formula, space group, method, result, observed
GdCu2Si2, I4/mmm, DFT-PBE, theoretical density 7.05 g/cm³; formation energy with respect to competing phases -135 meV atom⁻¹; cohesive energy (E_coh) 4.57 eV per atom; density of states at the Fermi energy 0.27 per eV per atom, -
KAu2P3, C2/c, r2SCAN+rVV10, theoretical density 6.78 g/cm³; formation energy with respect to competing phases -7 meV atom⁻¹; cohesive energy (E_coh) 3.54 eV per atom, -
monoclinic HfNaI5, "C2/m, no. 12", DFT (r2SCAN), theoretical density 4.70 g/cm³; formation energy with respect to competing phases 9 meV atom⁻¹; cohesive energy (E_coh) 3.13 eV per atom, -
gamma-AgI, -, DFT-PBE, theoretical density 5.36 g/cm³; formation energy with respect to competing phases -74 meV atom⁻¹; cohesive energy (E_coh) 2.19 eV per atom, "density = 5.683 g/cm³ (miersite (α), 303 K); AgI (phase not stated): cohesive energy = 109 kcal/mol, or 2.36 eV per atom (four-coordinate structure)"
hexagonal GaTa2Ti2C3, "P6_3/mmc, no. 194", DFT (r2SCAN), theoretical density 9.44 g/cm³; formation energy with respect to competing phases 19 meV atom⁻¹; density of states at the Fermi energy 0.50 per eV per atom, -
GdBi2O4F, P4/mmm, DFT (r2SCAN), theoretical density 8.69 g/cm³; cohesive energy (E_coh) 4.91 eV per atom, -
monoclinic Fe3Li3SbO8, "C2/m, no. 12", r2SCAN+U, theoretical density 4.67 g/cm³; formation energy with respect to competing phases 81 meV atom⁻¹, -
Heusler AlZrPd2, "Fm-3m, no. 225", DFT (r2SCAN), theoretical density 8.30 g/cm³; cohesive energy (E_coh) 5.20 eV per atom; density of states at the Fermi energy 0.64 per eV per atom, -
monoclinic PdNi3Cr4As4, "Pm, no. 6", DFT (r2SCAN), theoretical density 7.82 g/cm³; formation energy with respect to competing phases 15 meV atom⁻¹; cohesive energy (E_coh) 3.95 eV per atom; density of states at the Fermi energy 0.21 per eV per atom, -
orthorhombic CrLi2O4, "Cmcm, no. 63", DFT (r2SCAN), theoretical density 2.89 g/cm³; formation energy with respect to competing phases 26 meV atom⁻¹; cohesive energy (E_coh) 4.69 eV per atom, "CrLi2O4 (phenacite structure, R-3): density = 2.426 g/cm³"
cubic ReRb2F6, "Fm-3m, no. 225", DFT (r2SCAN), theoretical density 4.83 g/cm³; formation energy with respect to competing phases 28 meV atom⁻¹; cohesive energy (E_coh) 4.35 eV per atom, -
cubic Cu6CaO8, "Pm-3, no. 200", DFT (r2SCAN), theoretical density 5.78 g/cm³; cohesive energy (E_coh) 4.20 eV per atom; density of states at the Fermi energy 0.282 per eV per atom, -
rhombohedral FeMnBr4, "R-3m, no. 166", r2SCAN+U+rVV10, theoretical density 4.54 g/cm³; formation energy with respect to competing phases 2 meV atom⁻¹, -
orthorhombic NaSiH3, "Pnma, no. 62", DFT-PBE, theoretical density 1.42 g/cm³; formation energy with respect to competing phases 30 meV atom⁻¹; cohesive energy (E_coh) 2.54 eV per atom, -
rhombohedral Fe4La3BaO12, "R32, no. 155", r2SCAN+U, theoretical density 6.60 g/cm³; formation energy with respect to competing phases 15 meV atom⁻¹; density of states at the Fermi energy 0.10 per eV per atom, -
tetragonal Pt2Ni5Co, "P4/mmm, no. 123", DFT (r2SCAN), theoretical density 12.94 g/cm³; formation energy with respect to competing phases 0 meV atom⁻¹; cohesive energy (E_coh) 5.01 eV per atom; density of states at the Fermi energy 1.00 per eV per atom, -